Computed values

Compound  System  Method  Result
TS of the protolysis TiI4(g) + CH3OH(g) → Ti(CH3O)I3(g) + HI(g)  along the singlet reaction coordinate  ωB97X-D3(BJ)  d(Ti–I) of the breaking bond 3.11 angstrom; Mayer bond order of the breaking Ti–I bond 0.44; d(H–O) of the breaking bond 1.35 angstrom; Mayer bond order of the breaking H–O bond 0.24; Ti-O distance (forming bond) 1.85 angstrom; forming-bond Ti-O Mayer BO 0.78
protolytic cleavage of a ligand from TiI4 by HN(CH3)2 yielding Ti(N(CH3)2)I3 and HI in the gas phase  -  ωB97X-D3(BJ)  first reactant's reacting Ti–I bond length 2.49 angstrom; Mayer bond order (MBO) of the reactive Ti–I bond in the first reactant 1.33; q(Ti) (Hirshfeld, reactant 1) 0.17 e; H–N bond length (reacting bond, second reactant) 1.01 angstrom; Mayer's bond order for the reacting hydrogen-nitrogen bond in the second-listed reactant 0.98